formula	symmetry	case	theory	remark	result	experiment
ordered Sn0.25Si0.75	P3m1, trigonal	-	DFT-PBEsol	-	volume 23.3 A^3/atom	-
Tl2PbGeTe2	R3m, rhombohedral	two-dimensional crystal, 2-layer-thick film	DFT (LDA)	-	cleavage energy Ecl 0.24 J m⁻²	-
PdNa2C2	P-3m1, trigonal	B on the C site, ε_biaxial = -1.2%, strain plane (0001) in the ordered-cell basis, B doping level 16.7%	DFT-PBEsol	-	a 4.405 Å; c lattice constant 5.280 Å; mean shortest interatomic distance from the doping site 1.405 Å; relative change in mean atomic volume 1.026 %	-
LiYGa4	P-6m2	(11-20) surface, 8.7 Å film	SevenNet-0 (machine-learned potential)	-	γ_surf 0.77 J m⁻²	-
PtScMgSi	P6_3mc, hexagonal	(10-10) facet, 3.7 Å thin film	DFT-PBEsol	-	mean NN distance 2.453 Å; film thickness (nucleus to nucleus) 2.882 Å; minimum interatomic distance 2.320 Å	-
CsHClF	Ima2	(010) surface, 10.3 Å film	optB86b-vdW	-	CBM depth below vacuum 1.90 eV	-
InGaS3	C2/m	(001) surface, 7.0 Å film	PET-OMAD-S (machine-learned potential)	doubtful: a label or description may not fit the structure that was computed	γ_surf 0.49 J m⁻²	-
CuInTe2	I-42d	(110) surface, 6.5 Å film	DFT-PBEsol	-	CBM depth below vacuum 4.62 eV	-
RhRu	R-3m, rhombohedral	(11-20) facet, 4.0 Å thin film	DFT-PBEsol	-	γ_surf 3.03 J m⁻²	-
NiPt	P-6m2	-	DFT-PBEsol	-	magnetization M 0.53 Bohr magnetons per atom	NiPt (disordered, Fm-3m): saturation moment per atom = 0.25 μB (disordered, vibrating sample magnetometer)
Ti2AlSi3	Amm2	(010) surface, 3.6 Å film	PET-OMAD-S (machine-learned potential)	-	γ_surf 2.14 J m⁻²	-
Mg4SnSiO8	F-43m	Al substituting for Mg, 1 in 8	rSCAN	-	theoretical largest energy gap near the Fermi level 3.457 eV; theoretical gap between the highest occupied and lowest unoccupied levels 0.000 eV	-
Mn3Ge	Pm-3m	(111) surface, 6.2 Å film	DFT-PBEsol	-	workfunction 4.75 eV	-
W2Mo3	C2/m	(100) surface, 3.5 Å film	DFT-PBEsol	-	workfunction 4.33 eV	-
Si3Ge3N8	Pm	neutral Si vacancy (site 3 of 3), 28-atom cell	DFT-PBE	-	avg. 1NN radial relaxation around the defect (+ outward, − inward) 0.136 Å; maximum host-atom displacement 0.222 Å	-
Sb2S3	C2/m	sheet, 1 layer	PBE+D3(BJ)	-	cleavage energy Ecl 0.31 J m⁻²	-